fluorinated (0001)-oriented alpha-phase Al2O3, fluorine areal density 15.3×10¹⁴ cm⁻², reaction Al(CH3)2* + F* + Al(CH3)3(g) → Al(CH3)3* + AlF(CH3)2(g) at a top Al atom (originally bonded to 3 O and 3 F), 1.37 nm² cell by rev-vdW-DF2//r2SCAN+rVV10 (remark: not checked against measurements) → ΔE of ligand uptake 1.11 eV